Calculations on Ba4 Hf3 O12 Sn1 (No. 123) with r²SCAN yield a theoretical lowest direct bandgap of 3.658 eV.

Calculations on KNa2VO4 (I-42m) with vdW-DF3-opt2 yield a theoretical lowest direct bandgap of 3.801 eV.

Calculations on ordered CdS$_{0.2}$Se$_{0.8}$ (No. 160) with HSE yield a theoretical lowest direct bandgap of 1.521 eV.

Calculations on ordered MgS$_{0.25}$Se$_{0.75}$ (No. 221) (pressure: 6 GPa) with HSE yield a theoretical lowest direct bandgap of 2.950 eV.

With GGA-PBEsol, we obtain for ordered Sc$_{0.25}$Al$_{0.75}$N (No. 6) a theoretical lowest direct bandgap of 3.708 eV.

In the lab, Cu3N (Pm-3m) shows a smallest direct gap of 1.79 eV (direct Tauc gap, N-rich film sputtered in pure N2 at 3.5 Pa, surface oxidised, transmission). Calculations on anti-ReO3 copper nitride (ε_[111] = +1.5%, uniaxial) with CAM-B3LYP yield a theoretical lowest direct bandgap of 4.381 eV, a strain energy per atom of 0.630 meV atom⁻¹ and a longitudinal stress in uniaxial tension (+) or compression (−) of 0.967 GPa.

With GGA-PBEsol, we obtain for K1 Na2 P1 (No. 225) a theoretical lowest direct bandgap of 0.979 eV.

Calculations on Mg4ZnCdS6 (C2/m) (at 15 GPa) with DD-RSH-CAM yield a theoretical lowest direct bandgap of 3.416 eV.